Relaxed structures from a DFT study of interstitial C in MgZnSe2 (P-4m2)

They can include metastable forms and reference structures, such as a clean host or a free molecule. Learned potentials proposed many of the starting structures, and made any amorphous part.

A periodic cell (CMg12Se24Zn12, charge +2), relaxed in r2SCAN+rVV10 with forces of up to 0.11 eV/Å left:
49
Lattice="-4.0806 -8.1612 -5.8158 4.0806 -8.1612 5.8158 -8.1612 4.0806 5.8158" pbc="T T T"
Mg -4.023 -8.067 -5.71
C -2.697 -5.475 -2.883
Zn -6.39 -6.063 -2.754
Se -2.366 -4.016 -1.752
Se -6.065 -8.147 -1.588
Se -6.189 -4.002 -1.559
Se -2.06 -12.38 -1.51
Se -1.932 -8.598 -1.44
Mg -4.093 -12.211 0.015
Mg -4.049 -8.161 -0.038
Mg -8.179 -4.214 -0.038
Mg -4.334 -4.069 0.122
Se -7.846 -2.168 1.432
Se 0.044 -2.067 1.437
Se -4.126 -10.169 1.517
Se -8.092 -6.229 1.491
Se -4.036 -6.14 1.489
Se -0.021 -6.088 1.477
Se -3.934 -2.017 1.496
Se -0.06 -10.074 1.592
Se -0.026 -13.888 1.708
Zn -10.152 -6.411 2.782
Zn -6.151 -10.207 2.898
Zn -2.146 -10.08 2.918
Zn -6.06 -6.182 2.893
Zn -2.023 -6.092 2.905
Zn -9.532 -2.793 2.932
Zn -5.891 -2.097 2.945
Zn -1.927 -2.062 2.894
Se -6.152 -12.216 4.327
Se -6.116 -8.189 4.313
Se -2.077 -8.097 4.322
Se -6.041 -4.14 4.276
Se -2.009 -4.067 4.275
Se -6.117 -0.048 4.27
Se 2.069 -8.084 4.395
Mg -8.183 -7.829 5.69
Mg -8.204 -0.037 5.703
Mg -0.039 -8.129 5.82
Mg -4.02 -4.153 5.823
Mg -8.046 -4.051 5.823
Mg -4.04 -0.094 5.772
Mg -4.105 -8.185 5.859
Se -4.079 -2.102 7.32
Se -4.114 -6.166 7.415
Se -0.078 -6.093 7.35
Zn -6.171 -5.821 8.636
Zn -6.119 -2.087 8.655
Zn -2.085 -6.119 8.795

A periodic cell (CMg12Se24Zn12, charge +4), relaxed in r2SCAN+rVV10:
49
Lattice="-4.0806 -8.1612 -5.8158 4.0806 -8.1612 5.8158 -8.1612 4.0806 5.8158" pbc="T T T"
Zn -6.614 -6.249 -2.584
Zn -2.018 -6.084 -2.388
Se -5.926 -4.156 -1.689
Se -2.105 -12.232 -1.551
Se -6.095 -8.274 -1.526
Se -2.007 -8.239 -1.467
Se -1.979 -3.962 -1.424
Mg -7.806 -4.215 -0.068
Mg -4.064 -8.194 0.034
Mg -4.029 -4.133 0.045
Mg -0.262 -0.217 -0.038
Mg -8.092 -8.197 0.067
Mg 0.02 -8.175 0.071
Mg 0.023 -4.129 0.112
Se -8.576 -2.107 1.334
Se 0.469 -14.356 1.35
Se -0.025 -10.253 1.529
Se -4.116 -10.249 1.543
Se -4.043 -6.154 1.511
Se -8.142 -6.106 1.495
Se -4.062 -2.032 1.474
Se -0.023 -6.16 1.559
Se 0.04 -2.066 1.566
Zn -6.155 -9.815 2.7
Zn -2.074 -10.188 2.848
Zn -6.072 -5.995 2.798
Zn 1.964 -10.206 2.895
Zn -2.041 -6.167 2.921
Zn -10.156 -6.124 2.888
Zn 2.005 -6.073 2.883
Zn -2.024 -2.143 2.863
Zn -5.56 -2.069 3.288
Se 1.967 -8.145 4.196
Se -6.183 -7.974 4.206
Se -2.055 -8.226 4.281
Se -6.14 -4.092 4.313
Se -2.095 -4.127 4.26
Se -6.102 -0.016 4.366
Se -6.094 -11.73 4.718
Mg -4.135 -7.995 5.616
Mg -8.217 -8.011 5.66
Mg -0.014 -8.175 5.751
Mg -4.064 -4.121 5.825
Mg -0.076 -4.038 5.75
C -6.099 -10.733 6.294
Se -0.037 -6.113 7.287
Se -4.14 -6.165 7.36
Se -4.113 -2.092 7.359
Zn -2.076 -6.69 8.351

A periodic cell (CMg12Se24Zn12, atomic moments summing to 1.1 μB), relaxed in r2SCAN+rVV10 with forces of up to 0.10 eV/Å left:
49
Lattice="-4.0806 -8.1612 -5.8158 4.0806 -8.1612 5.8158 -8.1612 4.0806 5.8158" pbc="T T T"
Zn -6.141 -6.183 -2.887
Zn -2.033 -6.216 -2.852
Zn -2.026 -10.27 -2.843
Se -1.984 -12.32 -1.477
Se -6.119 -8.218 -1.495
Se -2.028 -8.249 -1.456
Se -6.142 -4.138 -1.512
Se -1.997 -4.144 -1.528
Mg -4.054 -4.058 -0.064
Mg -4.049 -12.252 0.046
Mg 0.031 -8.285 0.046
Mg -4.097 -8.223 0.046
Mg 0.006 -4.181 0.044
Mg -8.209 -4.115 -0.031
Mg -0.036 -0.129 0.04
Se -8.185 -6.134 1.506
Se -4.023 -6.092 1.464
Se -4.066 -2.053 1.515
Se 0.004 -14.426 1.595
Se -0.038 -10.343 1.567
Se -4.148 -10.231 1.613
Se 0.003 -6.224 1.568
Se 0.012 -2.15 1.586
Se -8.159 -2.13 1.57
Zn -6.096 -5.603 2.578
Zn -2.067 -10.246 2.926
Zn 2.055 -6.189 2.936
Zn -2.043 -2.093 2.933
Zn -6.095 -1.912 2.891
Zn -2.035 -6.158 2.955
Zn -6.144 -10.298 3.125
Se -6.174 -12.42 4.329
Se -2.121 -8.209 4.311
Se 2.022 -8.245 4.298
Se -2.018 -4.127 4.326
Se -6.083 -3.871 4.325
Se -6.099 0.006 4.358
C -6.131 -8.935 4.569
Se -6.153 -7.087 4.556
Mg -8.067 -8.377 5.826
Mg -4.203 -8.341 5.791
Mg -0.038 -8.186 5.792
Mg -4.039 -4.144 5.879
Mg -4.048 -0.079 5.87
Se -4.059 -6.238 7.342
Se 0.004 -6.167 7.341
Se -4.04 -2.096 7.423
Zn -6.112 -6.189 8.703
Zn -2.043 -6.203 8.714

A periodic cell (CMg12Se24Zn12, charge -2), relaxed in r2SCAN+rVV10:
49
Lattice="-4.0806 -8.1612 -5.8158 4.0806 -8.1612 5.8158 -8.1612 4.0806 5.8158" pbc="T T T"
Zn -6.216 -6.162 -2.957
Se -2.019 -8.094 -1.584
Se -6.33 -4.134 -1.613
Se -2.082 -12.253 -1.544
Se -6.121 -8.152 -1.459
Se -2.199 -4.154 -1.536
Mg -0.032 -12.307 -0.011
Mg -0.049 -8.191 -0.005
Mg -4.026 -8.129 -0.025
Mg -0.148 -4.089 -0.031
Mg -4.327 -3.966 -0.003
Mg -8.455 -3.824 0
Mg -8.155 -8.108 0.098
C -8.823 -2.013 0.954
Se -6.819 -2.005 1.221
Se -0.125 -14.333 1.493
Se -4.18 -10.224 1.461
Se -0.089 -10.244 1.506
Se -4.129 -6.058 1.459
Se -0.056 -6.127 1.504
Se -8.149 -5.975 1.462
Se 0.13 -2.054 1.506
Se -3.683 -2.11 1.653
Zn -9.977 -1.974 2.49
Zn -6.145 -6.045 2.839
Zn -6.215 -10.229 2.896
Zn -2.153 -10.23 2.884
Zn -10.099 -6.079 2.926
Zn -2.107 -6.107 2.854
Zn 1.939 -10.254 2.966
Zn 1.945 -6.19 2.953
Zn -1.744 -2.046 3.039
Zn -5.669 -2.071 3.231
Se -6.28 -8.11 4.13
Se -6.334 -12.322 4.172
Se -2.265 -8.131 4.165
Se -2.02 -4.132 4.344
Se 1.775 -8.211 4.353
Se -6.069 -4.159 4.424
Se -6.13 0.012 4.436
Mg -4.361 -8.376 5.803
Mg 3.913 -8.178 5.775
Mg -0.432 -8.397 5.931
Mg -4.037 -4.199 5.92
Mg 0.004 -4.18 5.857
Se -0.126 -6.258 7.319
Se -4.189 -2.079 7.332
Se -4.202 -6.277 7.351
Zn -2.158 -6.238 8.695

A periodic cell (CMg12Se24Zn12, charge -1, atomic moments summing to 0.5 μB), relaxed in r2SCAN+rVV10 with forces of up to 0.12 eV/Å left:
49
Lattice="-4.0806 -8.1612 -5.8158 4.0806 -8.1612 5.8158 -8.1612 4.0806 5.8158" pbc="T T T"
Zn -6.225 -6.147 -2.923
Se -2.101 -12.246 -1.56
Se -2.04 -8.114 -1.575
Se -6.273 -4.112 -1.565
Se -2.129 -4.145 -1.562
Se -6.132 -8.161 -1.475
Mg -8.426 -3.816 -0.074
Mg -0.067 -12.294 -0.026
Mg -0.054 -8.183 0.002
Mg -4.054 -8.144 -0.017
Mg -0.105 -4.091 -0.013
Mg -4.198 -4.04 -0.035
Mg -8.136 -8.072 0.103
C -8.912 -2.038 1.102
Se -7.012 -2.041 1.342
Se -0.158 -14.315 1.495
Se -4.152 -10.214 1.492
Se -0.078 -10.245 1.499
Se -4.121 -6.086 1.489
Se -0.063 -6.131 1.511
Se -8.175 -5.927 1.469
Se 0.072 -2.044 1.509
Se -3.82 -2.087 1.602
Zn -10.128 -2.041 2.637
Zn -6.16 -6.043 2.843
Zn 1.971 -10.261 2.9
Zn -6.227 -10.225 2.856
Zn -2.112 -10.226 2.897
Zn 1.967 -6.151 2.905
Zn -10.145 -6.091 2.906
Zn -2.099 -6.139 2.89
Zn -1.853 -2.051 2.992
Zn -5.71 -2.069 3.299
Se -6.283 -8.129 4.14
Se -6.312 -12.308 4.161
Se -2.192 -8.165 4.24
Se 1.886 -8.204 4.271
Se -2.042 -4.126 4.324
Se -6.076 -4.172 4.438
Se -6.107 0.038 4.437
Mg -4.337 -8.434 5.736
Mg -0.184 -8.283 5.833
Mg 3.95 -8.17 5.781
Mg -0.014 -4.14 5.841
Mg -4.034 -4.222 5.919
Se -4.178 -6.341 7.305
Se -0.107 -6.211 7.324
Se -4.179 -2.071 7.289
Zn -2.153 -6.239 8.677

A periodic cell (CMg12Se24Zn12, charge +1, atomic moments summing to 0.5 μB), relaxed in r2SCAN+rVV10:
49
Lattice="-4.0806 -8.1612 -5.8158 4.0806 -8.1612 5.8158 -8.1612 4.0806 5.8158" pbc="T T T"
Mg -4.045 -8.006 -5.676
Zn -6.292 -6.07 -2.851
C -2.718 -5.458 -2.862
Se -2.393 -3.973 -1.672
Se -6.076 -8.144 -1.576
Se -6.203 -4.026 -1.561
Se -2.055 -12.365 -1.518
Se -1.914 -8.58 -1.456
Mg -4.033 -8.15 -0.062
Mg -0.115 -4.101 -0.145
Mg -4.085 -12.221 0.019
Mg -8.18 -4.217 -0.048
Mg -4.296 -4.055 0.085
Se -7.814 -2.188 1.418
Se 0.035 -2.055 1.43
Se -4.117 -10.164 1.51
Se -8.098 -6.23 1.493
Se -4.046 -6.135 1.486
Se -0.019 -6.079 1.462
Se -3.941 -2.007 1.511
Se -0.036 -10.089 1.584
Se -0.08 -13.903 1.69
Zn -10.165 -6.392 2.785
Zn -6.136 -10.204 2.904
Zn -2.117 -10.117 2.911
Zn 2.002 -10.001 2.892
Zn -6.061 -6.179 2.893
Zn -2.024 -6.11 2.893
Zn -9.531 -2.732 2.927
Zn -5.893 -2.091 2.946
Zn -1.928 -2.047 2.898
Se -6.173 -12.212 4.337
Se -6.11 -8.182 4.314
Se -2.077 -8.113 4.315
Se -6.035 -4.138 4.282
Se -1.999 -4.075 4.268
Se -6.14 -0.044 4.282
Se 2.069 -8.081 4.385
Mg -8.174 -7.915 5.741
Mg -0.036 -8.124 5.821
Mg -8.047 -4.068 5.829
Mg -4.01 -4.149 5.822
Mg -4.049 -0.088 5.767
Mg -4.102 -8.203 5.877
Se -4.076 -2.098 7.322
Se -4.118 -6.157 7.395
Se -0.094 -6.095 7.36
Zn -6.126 -2.084 8.663
Zn -2.096 -6.117 8.791

A periodic cell (CMg12Se24Zn12, charge +3, atomic moments summing to 0.6 μB), relaxed in r2SCAN+rVV10 with forces of up to 0.15 eV/Å left:
49
Lattice="-4.0806 -8.1612 -5.8158 4.0806 -8.1612 5.8158 -8.1612 4.0806 5.8158" pbc="T T T"
Zn -6.588 -6.226 -2.596
Zn -2.023 -6.109 -2.503
Se -5.983 -4.128 -1.659
Se -2.073 -12.242 -1.53
Se -6.102 -8.262 -1.531
Se -2.018 -8.228 -1.46
Se -1.988 -3.999 -1.453
Mg -4.072 -8.182 0.034
Mg -7.893 -4.198 -0.041
Mg -4.043 -4.131 0.016
Mg -0.188 -0.187 -0.003
Mg -8.101 -8.199 0.064
Mg 0.016 -8.167 0.061
Mg 0.007 -4.133 0.098
Se 0.433 -14.321 1.317
Se -8.55 -2.066 1.301
Se -4.127 -10.225 1.534
Se -0.024 -10.226 1.534
Se -8.162 -6.122 1.5
Se -4.051 -6.136 1.508
Se -4.06 -2.033 1.462
Se -0.008 -6.157 1.568
Se 0.042 -2.084 1.571
Zn -2.083 -10.169 2.838
Zn -6.148 -9.957 2.839
Zn -6.093 -6.031 2.801
Zn 1.972 -10.206 2.899
Zn -2.042 -6.163 2.919
Zn -10.161 -6.129 2.918
Zn 2.032 -6.086 2.896
Zn -2.023 -2.136 2.861
Zn -5.597 -2.086 3.251
Se 2.005 -8.157 4.227
Se -6.173 -7.987 4.212
Se -2.067 -8.205 4.288
Se -6.131 -4.104 4.309
Se -2.082 -4.119 4.266
Se -6.112 -0.03 4.349
Se -6.097 -11.769 4.642
Mg -0.009 -8.169 5.737
Mg -8.183 -8.056 5.72
Mg -4.149 -8.044 5.674
Mg -4.06 -4.098 5.828
Mg -0.049 -4.02 5.753
C -6.103 -10.722 6.239
Se -0.028 -6.107 7.281
Se -4.126 -6.135 7.36
Se -4.091 -2.077 7.36
Zn -2.067 -6.644 8.376

A periodic cell (CMg12Se24Zn12, charge +4), relaxed in r2SCAN+rVV10 with forces of up to 0.13 eV/Å left:
49
Lattice="-4.0806 -8.1612 -5.8158 4.0806 -8.1612 5.8158 -8.1612 4.0806 5.8158" pbc="T T T"
Zn -2.048 -10.19 -2.87
Zn -6.591 -6.15 -2.623
Zn -2.007 -6.132 -2.642
Se -2.104 -12.244 -1.562
Se -6.088 -8.207 -1.606
Se -6.027 -4.096 -1.594
Se -2.037 -8.198 -1.482
Se -1.99 -4.056 -1.492
Mg -0.235 -12.093 0.042
Mg -8.046 -8.171 0.021
Mg -4.101 -8.158 -0.015
Mg -7.966 -4.235 0
Mg -4.02 -4.151 -0.001
Mg -0.18 -0.188 -0.001
Mg -0.057 -8.138 0.085
Mg 0.007 -4.122 0.056
Se 0.448 -14.306 1.231
Se -8.583 -2.014 1.191
Se -4.064 -10.194 1.496
Se -4.033 -6.162 1.548
Se -4.075 -2.047 1.453
Se -0.029 -10.17 1.579
Se -8.128 -6.175 1.594
Se 0.007 -6.119 1.558
Se 0.042 -2.094 1.55
Zn -6.139 -10.212 2.643
Zn -6.055 -5.645 2.609
Zn -2.026 -2.103 2.82
Zn -2.08 -10.153 2.904
Zn 1.966 -10.224 2.948
Zn -1.985 -6.092 2.937
Zn 2.023 -6.116 2.914
Zn -5.574 -2.031 3.266
Se 2.01 -8.164 4.241
Se -2.034 -8.14 4.27
Se -2.107 -4.061 4.259
Se -6.16 -4.058 4.359
Se -6.079 0.024 4.353
Se -6.111 -11.814 4.612
Se -6.182 -8.609 4.608
Mg -0.067 -4.001 5.726
C -6.126 -10.205 5.816
Mg 0.005 -8.161 5.751
Mg -3.981 -7.93 5.766
Mg -4.052 -4.069 5.835
Se -0.025 -6.074 7.257
Se -4.135 -2.035 7.318
Se -4.121 -6.052 7.418
Zn -2.042 -6.597 8.378

A periodic cell (CMg12Se24Zn12, atomic moments summing to 1.1 μB), relaxed in r2SCAN+rVV10:
49
Lattice="-4.0806 -8.1612 -5.8158 4.0806 -8.1612 5.8158 -8.1612 4.0806 5.8158" pbc="T T T"
Zn -6.106 -6.034 -2.884
Zn -2.069 -6.004 -2.703
Se -2.025 -12.436 -1.494
Se -6.004 -8.1 -1.539
Se -6.133 -3.999 -1.481
Se -2.078 -3.895 -1.487
Se -2.068 -9.215 -1.271
C -2.048 -7.368 -1.254
Mg -8.08 -8.182 -0.067
Mg -4.069 -12.122 0.044
Mg -3.984 -7.957 0.021
Mg -0.115 -8 -0.019
Mg -0.029 -4.071 -0.037
Mg -8.187 -4.016 0.025
Mg -4.096 -3.966 0.046
Mg 0.009 -12.167 0.066
Se 0.012 -10.08 1.549
Se -8.1 -6.142 1.455
Se -0.017 -2.039 1.473
Se 0.041 -14.214 1.596
Se -4.088 -10.064 1.568
Se -0.007 -6.052 1.579
Se -4.091 -5.988 1.606
Se -8.231 -2.015 1.606
Se -4.086 -1.941 1.58
Zn -10.175 -6.633 2.576
Zn -6.114 -10.153 2.936
Zn -2.028 -10.127 2.93
Zn -6.149 -2.003 2.912
Zn -2.021 -1.994 2.931
Zn -6.134 -6.08 2.975
Zn -2.038 -6.052 2.97
Se -6.126 -12.198 4.306
Se -6.137 -8.116 4.335
Se -2.05 -8.095 4.344
Se -6.194 -4.022 4.322
Se -2.029 -4.003 4.333
Se -6.106 0.037 4.308
Se 2.054 -8.158 4.361
Mg -4.109 -4.052 5.812
Mg -8.127 -12.159 5.863
Mg -4.094 -8.148 5.864
Mg -0.004 -8.069 5.857
Se -4.07 -6.079 7.347
Se -4.065 -2.016 7.335
Se 0.01 -6.02 7.374
Zn -2.039 -6.075 8.742
Zn -6.115 -6.027 8.714
Zn -6.097 -2.161 8.708

A periodic cell (CMg12Se24Zn12, charge +4), relaxed in HSE06:
49
Lattice="-4.0806 -8.1612 -5.8158 4.0806 -8.1612 5.8158 -8.1612 4.0806 5.8158" pbc="T T T"
Zn -6.612 -6.252 -2.584
Zn -2.022 -6.085 -2.379
Se -5.929 -4.152 -1.679
Se -2.102 -12.229 -1.546
Se -6.091 -8.281 -1.517
Se -2.011 -8.241 -1.45
Se -1.981 -3.959 -1.413
Mg -7.802 -4.219 -0.061
Mg -4.065 -8.196 0.036
Mg -4.03 -4.136 0.048
Mg -0.262 -0.221 -0.033
Mg -8.091 -8.201 0.062
Mg 0.018 -8.178 0.075
Mg 0.021 -4.125 0.117
Se 0.477 -14.355 1.337
Se -8.583 -2.104 1.321
Se -4.115 -10.251 1.532
Se -0.03 -10.254 1.523
Se -4.048 -6.156 1.503
Se -8.151 -6.114 1.484
Se -4.059 -2.035 1.464
Se -0.015 -6.161 1.552
Se 0.032 -2.067 1.566
Zn -6.156 -9.812 2.691
Zn -6.081 -5.999 2.794
Zn -2.075 -10.183 2.851
Zn 1.964 -10.21 2.887
Zn -2.041 -6.165 2.914
Zn -10.161 -6.122 2.889
Zn 2.007 -6.073 2.891
Zn -2.029 -2.146 2.869
Zn -5.548 -2.069 3.3
Se 1.969 -8.154 4.203
Se -6.183 -7.979 4.211
Se -2.055 -8.218 4.287
Se -6.14 -4.1 4.324
Se -2.093 -4.131 4.271
Se -6.103 -0.011 4.379
Se -6.091 -11.733 4.735
Mg -4.138 -7.985 5.609
Mg -8.215 -8.005 5.653
Mg -0.072 -4.035 5.745
Mg -0.012 -8.175 5.751
Mg -4.062 -4.114 5.822
C -6.096 -10.726 6.289
Se -4.139 -6.157 7.344
Se -0.028 -6.108 7.27
Se -4.116 -2.09 7.35
Zn -2.068 -6.692 8.342

A periodic cell (CMg12Se24Zn12, charge +3, net moment 1 μB), relaxed in HSE06:
49
Lattice="-4.0806 -8.1612 -5.8158 4.0806 -8.1612 5.8158 -8.1612 4.0806 5.8158" pbc="T T T"
Zn -6.579 -6.225 -2.598
Zn -2.027 -6.113 -2.504
Se -5.985 -4.122 -1.644
Se -2.068 -12.24 -1.524
Se -6.104 -8.266 -1.522
Se -2.019 -8.232 -1.451
Se -1.99 -4.001 -1.446
Mg -4.074 -8.179 0.035
Mg -7.897 -4.199 -0.036
Mg -4.039 -4.129 0.019
Mg -0.185 -0.191 -0.002
Mg -8.098 -8.201 0.068
Mg 0.013 -8.167 0.064
Mg 0.005 -4.131 0.097
Se 0.438 -14.323 1.302
Se -8.56 -2.064 1.289
Se -4.123 -10.225 1.527
Se -0.02 -10.226 1.529
Se -8.161 -6.123 1.495
Se -4.051 -6.134 1.501
Se -4.057 -2.033 1.456
Se -0.001 -6.154 1.558
Se 0.035 -2.086 1.563
Zn -2.079 -10.165 2.842
Zn -6.151 -9.957 2.826
Zn -6.091 -6.039 2.804
Zn 1.975 -10.205 2.904
Zn -2.04 -6.158 2.912
Zn -10.165 -6.131 2.913
Zn 2.032 -6.088 2.904
Zn -2.025 -2.137 2.864
Zn -5.59 -2.085 3.261
Se 2.007 -8.159 4.242
Se -6.169 -7.996 4.223
Se -2.068 -8.196 4.291
Se -6.136 -4.111 4.32
Se -2.081 -4.12 4.275
Se -6.106 -0.026 4.365
Se -6.101 -11.766 4.645
Mg -0.01 -8.168 5.737
Mg -8.179 -8.054 5.718
Mg -4.149 -8.039 5.674
Mg -4.062 -4.094 5.824
Mg -0.046 -4.018 5.752
C -6.103 -10.718 6.231
Se -4.134 -6.128 7.345
Se -0.024 -6.106 7.271
Se -4.101 -2.078 7.351
Zn -2.071 -6.658 8.362

A periodic cell (CMg12Se24Zn12, charge +2), relaxed in HSE06 with forces of up to 0.31 eV/Å left:
49
Lattice="-4.0806 -8.1612 -5.8158 4.0806 -8.1612 5.8158 -8.1612 4.0806 5.8158" pbc="T T T"
Mg -4.017 -8.075 -5.709
C -2.695 -5.47 -2.89
Zn -6.397 -6.067 -2.74
Se -2.37 -4.023 -1.758
Se -6.069 -8.161 -1.577
Se -6.185 -3.995 -1.553
Se -2.059 -12.38 -1.502
Se -1.931 -8.6 -1.424
Mg -4.092 -12.214 0.015
Mg -4.051 -8.161 -0.032
Mg -8.178 -4.21 -0.039
Mg -4.337 -4.076 0.125
Se -7.838 -2.166 1.423
Se 0.041 -2.074 1.43
Se -4.131 -10.172 1.508
Se -8.099 -6.226 1.481
Se -4.038 -6.144 1.495
Se -0.016 -6.088 1.471
Se -3.943 -2.016 1.482
Se -0.063 -10.082 1.583
Se -0.012 -13.88 1.71
Zn -10.154 -6.409 2.784
Zn -6.153 -10.205 2.902
Zn -2.147 -10.078 2.914
Zn -6.069 -6.181 2.891
Zn -2.019 -6.092 2.908
Zn -9.521 -2.795 2.935
Zn -5.891 -2.092 2.949
Zn -1.935 -2.068 2.888
Se -6.153 -12.217 4.332
Se -6.111 -8.186 4.317
Se -2.081 -8.098 4.329
Se -6.046 -4.14 4.278
Se -2.011 -4.068 4.285
Se -6.12 -0.04 4.277
Se 2.076 -8.085 4.408
Mg -8.177 -7.824 5.683
Mg -8.199 -0.041 5.704
Mg -0.04 -8.129 5.818
Mg -8.043 -4.057 5.828
Mg -4.026 -4.144 5.82
Mg -4.046 -0.092 5.773
Mg -4.107 -8.185 5.86
Se -0.073 -6.096 7.344
Se -4.08 -2.099 7.316
Se -4.11 -6.16 7.397
Zn -6.168 -5.811 8.621
Zn -6.116 -2.088 8.661
Zn -2.084 -6.115 8.79

A periodic cell (CMg12Se24Zn12, charge +1, net moment 1 μB), relaxed in HSE06 with forces of up to 0.19 eV/Å left:
49
Lattice="-4.0806 -8.1612 -5.8158 4.0806 -8.1612 5.8158 -8.1612 4.0806 5.8158" pbc="T T T"
Mg -4.037 -8.004 -5.668
C -2.716 -5.462 -2.868
Zn -6.286 -6.074 -2.837
Se -2.404 -3.977 -1.682
Se -6.082 -8.156 -1.565
Se -6.197 -4.022 -1.552
Se -2.055 -12.367 -1.513
Se -1.911 -8.585 -1.443
Mg -4.034 -8.147 -0.061
Mg -8.181 -4.215 -0.053
Mg -0.128 -4.099 -0.146
Mg -4.084 -12.226 0.018
Mg -4.292 -4.058 0.087
Se -7.798 -2.189 1.409
Se 0.038 -2.055 1.415
Se -4.12 -10.165 1.498
Se -8.105 -6.226 1.482
Se -4.048 -6.136 1.49
Se -0.017 -6.076 1.451
Se -3.943 -2.006 1.502
Se -0.036 -10.098 1.581
Se -0.076 -13.896 1.693
Zn -10.167 -6.39 2.785
Zn -6.137 -10.207 2.907
Zn -2.118 -10.118 2.91
Zn 2.005 -9.998 2.89
Zn -6.07 -6.178 2.893
Zn -2.02 -6.105 2.895
Zn -9.525 -2.739 2.918
Zn -1.926 -2.051 2.893
Zn -5.89 -2.077 2.954
Se -6.18 -12.22 4.342
Se -6.106 -8.182 4.32
Se -2.078 -8.112 4.317
Se -6.04 -4.133 4.282
Se -2.003 -4.072 4.278
Se -6.153 -0.032 4.301
Se 2.081 -8.08 4.402
Mg -8.171 -7.916 5.738
Mg -0.035 -8.125 5.817
Mg -8.044 -4.075 5.834
Mg -4.018 -4.142 5.82
Mg -4.057 -0.086 5.769
Mg -4.099 -8.202 5.877
Se -4.075 -2.093 7.317
Se -4.119 -6.152 7.382
Se -0.083 -6.101 7.357
Zn -6.125 -2.088 8.664
Zn -2.098 -6.119 8.783

A periodic cell (CMg12Se24Zn12, net moment 2 μB), relaxed in HSE06 with forces of up to 0.15 eV/Å left:
49
Lattice="-4.0806 -8.1612 -5.8158 4.0806 -8.1612 5.8158 -8.1612 4.0806 5.8158" pbc="T T T"
Zn -6.138 -6.178 -2.878
Zn -2.033 -6.221 -2.856
Zn -2.027 -10.265 -2.837
Se -1.989 -12.321 -1.476
Se -6.119 -8.224 -1.495
Se -6.141 -4.127 -1.5
Se -1.993 -4.146 -1.53
Se -2.031 -8.242 -1.442
Mg -4.045 -4.056 -0.067
Mg -4.047 -12.256 0.048
Mg 0.03 -8.284 0.046
Mg -4.101 -8.225 0.047
Mg 0.005 -4.177 0.042
Mg -8.213 -4.11 -0.031
Mg -0.029 -0.128 0.041
Se -8.196 -6.134 1.494
Se -4.012 -6.091 1.456
Se -4.069 -2.052 1.508
Se 0 -14.425 1.585
Se -0.023 -10.338 1.557
Se -4.152 -10.235 1.603
Se 0 -6.223 1.555
Se -8.156 -2.129 1.567
Se 0.014 -2.148 1.581
Zn -6.096 -5.62 2.571
Zn -2.061 -10.248 2.913
Zn 2.049 -6.191 2.933
Zn -2.044 -2.099 2.931
Zn -6.095 -1.922 2.899
Zn -2.03 -6.154 2.959
Zn -6.146 -10.3 3.122
Se -6.172 -12.418 4.329
Se -2.119 -8.215 4.312
Se 2.027 -8.24 4.311
Se -2.022 -4.122 4.343
Se -6.088 -3.902 4.326
Se -6.095 0.005 4.365
C -6.137 -8.928 4.573
Se -6.155 -7.091 4.574
Mg -8.081 -8.368 5.832
Mg -4.194 -8.333 5.796
Mg -0.036 -8.182 5.792
Mg -4.049 -4.14 5.88
Mg -4.044 -0.081 5.87
Se -4.065 -6.236 7.33
Se 0.007 -6.167 7.341
Se -4.041 -2.095 7.418
Zn -6.107 -6.183 8.707
Zn -2.046 -6.204 8.709

A periodic cell (CMg12Se24Zn12, charge -1, net moment 1 μB), relaxed in HSE06 with forces of up to 0.13 eV/Å left:
49
Lattice="-4.0806 -8.1612 -5.8158 4.0806 -8.1612 5.8158 -8.1612 4.0806 5.8158" pbc="T T T"
Zn -6.229 -6.14 -2.918
Se -2.088 -12.249 -1.563
Se -2.048 -8.102 -1.564
Se -2.132 -4.163 -1.56
Se -6.129 -8.161 -1.479
Se -6.272 -4.107 -1.545
Mg -8.422 -3.819 -0.076
Mg -0.066 -12.297 -0.019
Mg -0.054 -8.183 -0.002
Mg -4.059 -8.142 -0.015
Mg -0.111 -4.088 -0.014
Mg -4.196 -4.041 -0.034
Mg -8.126 -8.073 0.105
C -8.904 -2.039 1.1
Se -7.009 -2.046 1.323
Se -0.164 -14.318 1.496
Se -4.156 -10.216 1.477
Se -0.072 -10.239 1.492
Se -4.116 -6.086 1.486
Se -0.068 -6.131 1.499
Se -8.182 -5.933 1.457
Se 0.073 -2.041 1.5
Se -3.856 -2.082 1.595
Zn -10.129 -2.044 2.634
Zn -6.164 -6.051 2.839
Zn 1.97 -10.27 2.905
Zn -6.221 -10.221 2.86
Zn -2.114 -10.238 2.887
Zn 1.963 -6.158 2.902
Zn -10.149 -6.082 2.911
Zn -2.096 -6.137 2.901
Zn -1.868 -2.05 2.977
Zn -5.723 -2.064 3.31
Se -6.311 -12.308 4.163
Se -2.185 -8.181 4.242
Se -6.287 -8.129 4.151
Se 1.894 -8.209 4.276
Se -2.042 -4.116 4.335
Se -6.071 -4.182 4.444
Se -6.102 0.048 4.46
Mg -4.33 -8.434 5.734
Mg -0.176 -8.274 5.828
Mg 3.957 -8.165 5.781
Mg -0.004 -4.141 5.837
Mg -4.034 -4.217 5.926
Se -4.178 -6.339 7.301
Se -0.107 -6.206 7.317
Se -4.175 -2.063 7.293
Zn -2.151 -6.236 8.679
